Simulation summary

At the r2SCAN+D3(BJ) level, TaTi2Se6 [C2/m] (-2.4% biaxial strain in the (001) plane) shows a longest Ti–neighbour distance in the first coordination sphere of 2.587 angstrom and a (001) out-of-plane strain of 2.792 %. At the DFT-r2SCAN level, Ti₄PtNiAl₆ [Imm2] (under biaxial strain of -0.5% in the (001) plane) shows a longest Ti–neighbour distance in the first coordination sphere of 2.937 angstrom and a (001) out-of-plane strain of 0.406 %. At the DFT-r2SCAN level, Ti₅Pb [Cmmm] (under biaxial strain of -0.5% in the (001) plane) shows a longest Ti–neighbour distance in the first coordination sphere of 3.078 angstrom and a (001) out-of-plane strain of 0.638 %. At the DFT-r2SCAN level, Hf₂Ti₄NiSb [Pm] (under biaxial strain of -1.6% in the (100) plane) shows a longest Ti–neighbour distance in the first coordination sphere of 3.208 angstrom and a (100) out-of-plane strain of 1.081 %. At the DFT-r2SCAN level, ZrTiPd₂Si₄ [Pm] (under biaxial strain of -1.5% in the (001) plane) shows a longest Ti–neighbour distance in the first coordination sphere of 2.947 angstrom and a (001) out-of-plane strain of 2.741 %. At the DFT-r2SCAN level, ordered Hf₀.₂Ti₀.₈N [Immm] (+0.5% axial strain in the [010] direction) shows a longest Ti–neighbour distance in the first coordination sphere of 2.200 angstrom and an average lateral strain of -0.091 %. According to DFT-r2SCAN, Ti₃Co₂Au₃ [P6̄2m] ([112̄0]–[0001] shear strain: +3.38%) (remark: doubtful) has a longest Ti–neighbour distance in the first coordination sphere of 2.953 angstrom. At the r2SCAN+rVV10 level, TaTiPtSe₆ [Cm] (at 0.5 GPa) shows a longest Ti–neighbour distance in the first coordination sphere of 2.626 angstrom and a volume change of -1.544 %. According to DFT-r2SCAN, TiNbMo5 [Fmm2] (-1% uniaxial strain along [010]) has a longest Ti–neighbour distance in the first coordination sphere of 3.287 angstrom and an average lateral strain of 0.334 %. According to DFT-r2SCAN, TiZr₂C₂ [Immm] (under biaxial strain of +3% in the (001) plane) has a longest Ti–neighbour distance in the first coordination sphere of 2.245 angstrom and a (001) out-of-plane strain of -1.154 %. At the DFT-r2SCAN level, Ti₃Al₇ [C2/m] (under biaxial strain of -3.6% in the (001) plane) shows a longest Ti–neighbour distance in the first coordination sphere of 2.902 angstrom and a (001) out-of-plane strain of 2.246 %. According to DFT-r2SCAN, TaTiW₄ [C2/m] (+0.8% axial strain in the [010] direction) has a longest Ti–neighbour distance in the first coordination sphere of 2.799 angstrom and an average lateral strain of -0.246 %. According to DFT-r2SCAN, Ti₇Mn₂ [C2/m] (under biaxial strain of -1.6% in the (001) plane) has a longest Ti–neighbour distance in the first coordination sphere of 3.004 angstrom and a (001) out-of-plane strain of 1.272 %. According to DFT-HSE06, Zr3TiSe8 [Cmmm] has a longest Ti–neighbour distance in the first coordination sphere of 2.673 angstrom. At the DFT-r2SCAN level, Ti₆NbAl₅ [Cmmm] (under biaxial strain of +1.6% in the (010) plane) shows a longest Ti–neighbour distance in the first coordination sphere of 3.405 angstrom and a (010) out-of-plane strain of -1.020 %. According to DFT-r2SCAN, Ti5Co6Cu [Immm] (-1.5% uniaxial strain along [001]) has a longest Ti–neighbour distance in the first coordination sphere of 3.109 angstrom and an average lateral strain of 0.589 %.